Simulation summary

zinc blende boron nitride, Asᵢ center, defect charge -1, concentration 1e20 cm⁻³, carrier-phonon scattering not included | PBEsol (partly with r2SCAN force constants) + T-matrix and Boltzmann transport (remark: the same calculation in r2SCAN missed its lab check on dopants that give free carriers; the defect's scattering is probably a little low; from a small supercell, whose images affect the defect strongly) | lattice thermal conductivity (T = 300 K, boundary mean free path Λb = 20 nm): 48.9 W/(m K) | lattice thermal conductivity (T = 300 K, boundary mean free path Λb = 100 nm): 99.6 W/(m K) | lattice thermal conductivity (T = 300 K, boundary mean free path Λb = 1000 nm): 155 W/(m K)
4H-SiC (P63mc), Be on Si's site, 4H polytype, hexagonal (h) Si site, charge -2, no free-carrier scattering, 1e20 defects/cm³ | HSE06 (partly with r2SCAN force constants) + T-matrix and Boltzmann transport (remark: the same calculation in r2SCAN missed its lab check on dopants that give free carriers; the defect's scattering is probably a little low; the change in the bonds probably reaches beyond the atoms calculated) | 300 K lattice thermal conductivity k⊥c: 387 W/(m K) | lattice thermal conductivity along the c axis at 300 K: 324 W/(m K)
α-aluminium oxide (R3̄c), Si_{Al} center, charge state +1, free-carrier scattering neglected, defect concentration 1 × 10²⁰ cm⁻³, directionally averaged | r2SCAN + T-matrix and Boltzmann transport (remark: this method missed its lab check on dopants that give free carriers) | lattice thermal conductivity κL at 300 K in the mass-only approximation for defect scattering: 39.5 W/(m K)
β-trisilicon tetranitride (P6₃/m), Au_{Si} center, charge state -3, off-center Au, phonon-carrier scattering neglected, directionally averaged | PBEsol (partly with r2SCAN force constants) + T-matrix and Boltzmann transport (remark: the same calculation in r2SCAN missed its lab check on dopants that give free carriers; the defect's scattering is probably a little low; rough, as it's largely extrapolated to long waves; this method makes the pure crystal's conductivity far too high) | phonon thermal conductivity at 300 K and a defect density of 1 × 10²¹ cm⁻³: 9.98 W/(m K)